Calculated properties

[PET-MAD] K2MnP2 (Ibam), (010) surface: non-dissociative N₂ adsorption energy for structures optimised and evaluated with a machine-learning interatomic potential = -0.14 eV